We ran PBEsol on LaMnSi (P4/nmm, #129) and found that its mean atomic volume is 19.8 Å³/atom.